Simulation summary

Formula & Space group & Case & Method & Remark & Result \\
\hline
Ca$_{2}$Pb$_{2}$Te$_{3}$S & I4/mmm, #139 & - & MACE-MPA-0 (machine-learned potential) & - & polycrystalline shear modulus in the Voigt-Reuss-Hill approximation 22.41 GPa; Hill-averaged Young's modulus 56.55 GPa; largest normal-mode wavenumber at the simulation cell's Brillouin-zone center 188.6 cm-1; ν (Hill average) 0.262; longitudinal wave speed c$_{L}$ in a polycrystal 3.453 km s⁻¹; polycrystalline shear wave velocity 1.961 km s⁻¹ \\
ScHfTaO6 & P42nm & neutral Hf vacancy, 36-atom cell & HSE06 & - & calculated largest gap near E$_{F}$ 2.751 eV; calculated energy gap between occupied and unoccupied states 1.877 eV; total spin moment per cell 2 μB; maximum atom-resolved spin moment 1.111 μB \\
Y$_{2}$GaSi$_{2}$ & Immm, #71 & (100)-oriented surface, t$_{film}$ = 8.0 Å & HSE06 & - & electron work function 3.58 eV \\
VMoN2 & P-6m2 & Ta substituting for V, 1 in 9 & HSE06 & doubtful: it includes the strain energy of another functional's geometry & ΔE$_{sub}$ 0.39 eV \\
Si$_{3}$C & R3, #146 & - & GFN1-xTB (tight binding) & - & calculated largest gap near E$_{F}$ 0.654 eV; calculated energy gap between occupied and unoccupied states 0.654 eV \\
BaHOBr & Pnma, #62 & (010)-oriented surface, t$_{film}$ = 10.8 Å & PBEsol & - & VBM depth below vacuum 5.77 eV \\
NiVO$_{4}$ & Imma, #74 & Ti$_\text{V}$ center, 1 out of 6 & r2SCAN & doubtful: the moment doesn't fit the electron count, so bands are partly filled on this k-mesh & total spin moment per cell 5.314 μB; maximum atom-resolved spin moment 0.829 μB \\
Pt$_{2}$Ag$_{5}$ & C2/m, #12 & - & MACE-MPA-0 (machine-learned potential) & - & polycrystalline shear modulus in the Voigt-Reuss-Hill approximation 36.65 GPa; Hill-averaged Young's modulus 99.11 GPa; ν (Hill average) 0.352; longitudinal wave speed c$_{L}$ in a polycrystal 3.532 km s⁻¹; polycrystalline shear wave velocity 1.688 km s⁻¹; elastic-constant Debye temperature T$_{D}$ 219.2 K \\
WRh$_{3}$ & P6$_{3}$/mmc, #194 & Nb$_\text{Rh}$ center, 1 out of 18 & SevenNet-0 (machine-learned potential) & - & ΔE$_{sub}$ -0.36 eV \\
rhombohedral Ni$_{3}$Se$_{2}$ & R32, #155 & (10$\bar{1}$0)-oriented surface, t$_{film}$ = 5.1 Å & PBEsol & - & surface energy γ 1.02 J/m^2 \\
SrPtWO$_{6}$ & P312, #149 & neutral Va$_\text{O}$ center, supercell size: 27 atoms & r2SCAN & - & calculated largest gap near E$_{F}$ 2.158 eV; calculated energy gap between occupied and unoccupied states 2.158 eV \\
Cs$_{4}$CrSe$_{4}$ & I$\bar{4}$2m, #121 & - & r2SCAN & - & maximum atom-resolved spin moment 2.272 μB \\
Na$_{2}$BaSrB$_{2}$O$_{6}$ & Cm, #8 & - & r2SCAN & - & electron band mass 0.53 m_0 \\
CdGaSbTe & R3m, #160 & Sn$_\text{Ga}$ center, 1 out of 7 & WC & doubtful: it includes the strain energy of another functional's geometry & ΔE$_{sub}$ 0.78 eV \\
NbMo4 & - & (010) film, about 9 Å thick ({110} on the underlying cubic axes) & PBEsol & - & electronic density of states near the Fermi level (within about 0.2 eV) 0.858 states/eV per atom \\
ZrCd & P4/nmm, #129 & neutral Va$_\text{Cd}$ center, supercell size: 36 atoms & r2SCAN+rVV10 & - & electronic density of states near the Fermi level (within about 0.4 eV) 0.691 states/eV per atom \\
Au$_{2}$SiTe$_{4}$ & I$\bar{4}$2m, #121 & (101)-oriented surface, t$_{film}$ = 10.4 Å & PET-OMat-S (machine-learned potential) & - & surface energy γ 0.15 J/m^2 \\
Pd$_{5}$Te & C2/m, #12 & - & PET-OMat-S (machine-learned potential) & - & bulk modulus B$_{0}$ 133 GPa \\
La$_{2}$Ni$_{2}$Sn & P4/mbm, #127 & (100)-oriented surface, t$_{film}$ = 3.7 Å & r2SCAN+rVV10 & - & surface energy γ 1.24 J/m^2 \\
Nb$_{5}$AlSn$_{2}$ & I4/mcm, #140 & - & r2SCAN & - & E$_{f}$ -0.29 eV per atom \\
HfZr$_{2}$Se$_{3}$TeS$_{2}$ & Cm, #8 & - & r2SCAN+D3(BJ) & - & theoretical density 5.697 g/cm^3; mean nearest-neighbour distance 2.621 Å; lattice parameter along the a axis 14.21 Å; b 3.765 Å; unit cell dimension c 8.949 Å; angle between the a and c axes of the conventional cell 106.0 ° \\
YMnPdSi2 & I-4m2 & (100) surface, 6.0 Å film & optB88-vdW & - & electronic density of states near the Fermi level (within about 0.2 eV) 0.797 states/eV per atom; degree of spin polarisation around E$_{F}$ -5.95 %; maximum atom-resolved spin moment 3.657 μB \\
YFeAl$_{4}$ & Pmma, #51 & (001)-oriented surface, t$_{film}$ = 20.0 Å & r2SCAN+rVV10 & - & electron work function 3.69 eV \\
CdZn$_{3}$Sn$_{2}$O$_{8}$ & R$\bar{3}$m, #166 & neutral Va$_\text{Zn}$ center, supercell size: 28 atoms & PBEsol & - & total spin moment per cell 2 μB; maximum atom-resolved spin moment 0.186 μB \\